Simulation summary

| Compound | Symmetry | System | Functional | Result |
|---|---|---|---|---|
| tetragonal Rh1 Zn4 | I4/m | - | r2SCAN | elastic constant (C16) -18.3 GPa |
| hexagonal Al1 C1 N2 Ti4 | P63/mmc | - | r2SCAN | electrons per atom (filled shells, Ti 3d) 2.7; band centre from the Fermi level (filled shells, Ti 3d) -3.01 eV; electrons per atom (filled shells, Al 3p) 2.3; band centre from the Fermi level (filled shells, Al 3p) -2.76 eV; electrons per atom (filled shells, C 2p) 3.4; band centre from the Fermi level (filled shells, C 2p) -3.57 eV |
| SrMgSn2Se4 | P2/m | - | r2SCAN+rVV10 | electron mass (at 6° from a) 0.20 m_e; electron mass (at 6° from the normal to the ab plane) 0.31 m_e; electron mass (along b) 0.33 m_e |
| Tl3CeCl7 | Cm | - | r2SCAN+rVV10 | formation energy -1.72 eV per atom |
| monoclinic Al2 Ga7 Zn2 | C2/m | - | r2SCAN | density 5.71 g/cm³ |
| tetragonal Ir4 Sc5 Zr1 | P4/mmm | - | r2SCAN | absorption of a small sphere in water (400 to 700 nm) 22 μm²/μm³; absorption of a small sphere in water (700 to 1350 nm) 4.1 μm²/μm³ |
| tetragonal Ge3 La2 Pd4 Y1 | P-4m2 | - | r2SCAN | interband ε2 (3 eV) 9.1; interband ε2 (5 eV) 7.6 |
| rhombohedral B15 K7 O30 Sr1 Y2 | R32 | - | r2SCAN | bulk modulus 46 GPa |
| orthorhombic Al2 Ca1 N4 Si1 | Pmn21 | - | r2SCAN shifted to the HSE06 gap | onset of direct absorption at 1 per μm 5.15 eV; computed onset above band gap 0.61 eV; onset of direct absorption at 10 per μm 5.54 eV; direct absorption at 589 nm 0.00 per μm; efficiency of an ideal solar cell 0.5 μm thick by direct absorption 0.0 % |
| orthorhombic Ir4 Nb3 Ta1 | Pmma | - | r2SCAN | states at the Fermi level per eV per atom of its element (Ta 5d) 0.99; states at the Fermi level per eV per atom of its element (Nb 4d) 1.06; states at the Fermi level per eV per atom of its element (Ir 5d) 0.47 |
| monoclinic Cr1 K2 O4 Sc1 | P2/m | - | r2SCAN+U | nearest neighbours (Cr–O) 2.06 Å; nearest neighbours (Sc–O) 2.12 Å; nearest neighbours (K–O) 2.64 Å |
| monoclinic Fe1 Pt1 Se4 | C2/m | - | r2SCAN+rVV10 | largest spin moment within a sphere 2.12 μB |
| monoclinic Ba5 Ge2 N6 | C2/c | - | r2SCAN | field gradient Vzz (Ge) 7.97 ×10²¹ V/m²; field gradient's asymmetry (Ge) 0.67; quadrupole coupling size (Ge) 37.8 MHz; highest NQR line (Ge) 6.06 MHz |
| orthorhombic Ir1 La1 Sn1 | Pnma | 119Sn Mössbauer spectrum | r2SCAN | isomer shift against CaSnO3 or SnO2 (Sn) 1.72 mm/s; quadrupole splitting (Sn) 0.72 mm/s; field gradient Vzz (Sn) -7.86 ×10²¹ V/m²; field gradient's asymmetry (Sn) 0.81 |
| orthorhombic Au1 Ge1 Pd14 | Amm2 | - | r2SCAN | resistivity times mean free path along worst axis 17.6 ×10⁻¹⁶ Ω m²; spin polarisation of current 4 % |
| monoclinic Cu3 Mn1 Ni4 | P2/c | - | r2SCAN | net magnetic moment 0.73 μB per atom |